Within r²SCAN, a complex of a H interstitial and B substituting for Ga in wurtzite GaN (P63mc) (charge +1, Cs symmetry, local vibrational mode: the 2nd highest of 13) is found to have a harmonic vibrational wavenumber of 938 cm^-1, a wavenumber ν̃ in the harmonic approximation for ²H on the defect's H site of 929 cm^-1 and a harmonic wavenumber ν̃ after ¹¹B → ¹⁰B isotope substitution of the defect boron atom of 967 cm^-1.
The band of the wag of NH2 bonded to Si (3 modes per cell) on β-Si3N4(0001) surface terminated with 6.0 NH2 and 6.0 NH per nm² (1.5 nm² cell) was studied in PBEsol (remark: such values missed their lab check in r2SCAN+rVV10; less sure, as it couples to atoms that were held), where its harmonic freq. (intensity-weighted avg.) equals 569 cm^-1.
Within RPBE at r2SCAN's lattice, a H interstitial in cubic BN (charge -1, C3v symmetry, local vibrational mode: the highest of 2, mainly a stretch of B-H) (remark: rough, as the stretch pulls hard on its neighbours) is found to have a harmonic vibrational wavenumber of 2416 cm^-1.
Within HSE06, a complex of a W-site vacancy and O substituting for Se in 2H-WSe2 (2H polytype, at the measured lattice, charge 0, Cs symmetry, local vibrational mode: the 2nd highest of 4, an asymmetric W-O-W stretch) (remark: the ground state's spin is unsure) is found to have a harmonic vibrational wavenumber of 446 cm^-1.
Within ωB97X-D3(BJ), gaseous Co(NH2) (name: amidocobalt) is found to have a harmonic frequency 1 of 6 (lowest to highest) of 388 cm^-1, a harmonic frequency 2 of 6 (lowest to highest) of 635 cm^-1, a harmonic frequency 3 of 6 (lowest to highest) of 660 cm^-1, a harmonic frequency 4 of 6 (lowest to highest) of 1548 cm^-1, a harmonic frequency 5 of 6 (lowest to highest) of 3534 cm^-1 and a harmonic frequency 6 of 6 (lowest to highest) of 3611 cm^-1.
Within ωB97X-D3(BJ), gaseous TeS2⁺ (doublet, rearranged, cation of: tellurium disulfide) is found to have a harmonic frequency 1 of 3 (lowest to highest) of 301 cm^-1, a harmonic frequency 2 of 3 (lowest to highest) of 366 cm^-1 and a harmonic frequency 3 of 3 (lowest to highest) of 567 cm^-1.
The band of the bend of OH bonded to two Al (mixed with the bend of OH bonded to two Al and Hf; the 2nd highest in wavenumber of 3 such; one mode per cell) at the reacting site after the step O-H* + Hf(OMe)4 → O-Hf(OMe)3* + MeOH on hydroxylated α-Al2O3(0001) with a bridging OH density of 15.3 nm⁻² (1.4 nm² cell) was studied in r2SCAN+rVV10 (remark: such values missed their lab check in r2SCAN+rVV10; the product may have lower forms), where its ω_harm equals 1058 cm^-1 and its ω_harm (D in place of H) equals 791 cm^-1.
Within rev-vdW-DF2, the band of the Si-H stretch of SiH bonded to three Si (2 modes per cell) at the reacting site before the step SiH2Cl2(g) → SiH2Cl* + Cl* (at two bonded surface atoms (bare Ge and bare Ge)) on otherwise H-covered Si(110) (1.3 nm² cell) is found to have a harmonic freq. (intensity-weighted avg.) of 2064 cm^-1.
The band of the bend of OH bonded to two Hf (the 2nd highest in wavenumber of 4 such; one mode per cell) at the reacting site before the step (O)2HfCl2* + H2O → (O)2HfCl(OH)* + HCl (earlier: HfCl4 binds at O-H and loses Cl as HCl, then the grafted group loses Cl as HCl to another O-H) on hydroxylated m-HfO2(-111) with 2.3 terminal and 2.3 bridging OH groups per nm² (1.3 nm² cell) was studied in r2SCAN+rVV10 (remark: such values missed their lab check in r2SCAN+rVV10), where its ω_harm equals 977 cm^-1 and its ω_harm (D in place of H) equals 711 cm^-1.
Within rev-vdW-DF2, the band of the bend of OH bonded to three Y (the higher in wavenumber of 2 such; 6 modes per cell) on hydroxyl-bearing (111) face of Y2O3 (bixbyite structure) with 3.1 OH per nm² in bridging sites (1.9 nm² cell) (remark: such values missed their lab check in r2SCAN+rVV10) is found to have a harmonic freq. (intensity-weighted avg.) of 564 cm^-1.
The band of the O-H stretch of hydrogen-bonded OH bonded to Si (the 3rd highest in wavenumber of 3 such; one mode per cell) at the reacting site after the step O-H* + Hf(NEtMe)4 → O-Hf(NEtMe)3* + HNEtMe on amorphous SiO2 with 4.1 OH per nm² (1.5 nm² cell) was studied in r2SCAN+rVV10 (remark: such values missed their lab check in r2SCAN+rVV10; one small patch, and a learned potential made the glass; the product may have lower forms), where its ω_harm equals 2432 cm^-1 and its ω_harm (D in place of H) equals 1802 cm^-1.
A complex of a H interstitial and a Hf-site vacancy in HfZrO4 (hafnium zirconium oxide) (Pc) (polar orthorhombic phase, Hf and Zr in alternate (001) planes, charge -3, C1 symmetry, local vibrational mode: the highest of 2, mainly a stretch of O-H) was studied in HSE06 at r2SCAN's lattice, where its harmonic vibrational wavenumber equals 3784 cm^-1.
Within HSE06 at r2SCAN's lattice, a complex of a H interstitial and C substituting for O in m-ZrO2 (charge +1, at a 3-fold site of O, C1 symmetry, local vibrational mode: the 2nd highest of 3, a bend or wag of H across its bond to C) is found to have a harmonic vibrational wavenumber of 1384 cm^-1.
Within r2SCAN+rVV10, the band of the antisymmetric deformation of CH3 bonded to C (mixed with the scissor of CH2 bonded to C and N; 6 modes per cell) at the reacting site after the step O-H* + Hf(NEtMe)4 → O-Hf(NEtMe)3* + HNEtMe on Ge(100)-(2×1):H,OH (one of each per dimer, OH at the same end of every dimer in a row) (1.3 nm² cell) (remark: the product may have lower forms) is found to have a harmonic freq. (intensity-weighted avg.) of 1474 cm^-1 and an ω_harm (D in place of H) of 1060 cm^-1.
Si on C's site next to interstitial H in 4H-SiC (P63mc) (4H polytype, charge +1, Cs symmetry, local vibrational mode: the highest of 3, mainly a stretch of Si-H) was studied in PBEsol at r2SCAN's lattice, where its harmonic vibrational wavenumber equals 2036 cm^-1.
A complex of a H interstitial and a H interstitial in hexagonal La2O3 (charge +2, at a 4-fold site of O, C1 but nearly Cs symmetry, local vibrational mode: the 3rd highest of 6, a bend or wag of H across its bond to O) was studied in PBEsol at r2SCAN's lattice, where its harmonic vibrational wavenumber equals 1180 cm^-1.
A complex of a H interstitial and Na substituting for Cu in cuprite (Cu2O) (charge 0, C1 but nearly Cs symmetry, local vibrational mode: the 3rd highest of 3) was studied in HSE06 at r2SCAN's lattice, where its harmonic vibrational wavenumber equals 671 cm^-1.
Within RPBE at r2SCAN's lattice, C substituting for O in wurtzite ZnO (charge -1, Cs symmetry, local vibrational mode: the 2nd highest of 3, mainly a stretch of Zn-C) (remark: its lab check passed, but had no case like this; may lie within the host's longitudinal optical band) is found to have a harmonic vibrational wavenumber of 621 cm^-1.
Within rev-vdW-DF2, the band of the in-plane vibration of H bonded to three Ru (the lower in wavenumber of 2 such; one mode per cell) at the reacting site after the step aniline → NHPh* + H* (aniline dissociates at a bond to H) on bare Ru(0001) surface (1.0 nm² cell) (remark: such values missed their lab check in r2SCAN+rVV10; the product may have lower forms) is found to have an ω_harm of 737 cm^-1.
Within HSE06, a complex of Ti substituting for Mo and C substituting for S in 2H-MoS2 (2H polytype, at the measured lattice, charge -1, Cs symmetry, local vibrational mode: the 3rd highest of 3) (remark: may lie within the host's longitudinal optical band) is found to have a harmonic vibrational wavenumber of 518 cm^-1.
A complex of a H interstitial and a F interstitial in bixbyite In2O3 (Ia-3) (charge 0, C1 symmetry, local vibrational mode: the highest of 6, mainly a stretch of O-H) was studied in HSE06 at r2SCAN's lattice, where its harmonic vibrational wavenumber equals 3543 cm^-1.
Within RPBE at r2SCAN's lattice, a complex of Hf substituting for Ga and C substituting for O in beta-Ga2O3 (C2/m) (charge -1, at a 6-fold site of Ga and a 4-fold site of O, C1 symmetry, local vibrational mode: the only one, mainly a stretch of Ga-C) (remark: its lab check passed, but had no case like this) is found to have a harmonic vibrational wavenumber of 935 cm^-1.
The band of the Si-Si stretch of SiH3 bonded to Si (mixed with the motion of the slab's own bonds; 2 modes per cell) at the reacting site after the step Si2H6(g) → SiH3* + SiH3* (at the two atoms of one dimer (bare Si and bare Si)) on Si0.5Ge0.5(001) slab with 2×1 reconstruction and H passivation of the remaining surface sites (2.5 nm² cell) was studied in rev-vdW-DF2 (remark: the product may have lower forms), where its harmonic freq. (intensity-weighted avg.) equals 449 cm^-1.
A complex of a H interstitial and Si substituting for Ga in CuAu-type InGaAs2 (In and Ga in alternate (001) planes (the real alloy is mostly random), charge 0, Cs symmetry, local vibrational mode: the 3rd highest of 5, a bend or wag of H across its bond to Si) was studied in PBEsol at r2SCAN's lattice, where its vibrational wavenumber in the harmonic approximation using a cell with 64 sites and a single k point equals 749 cm^-1.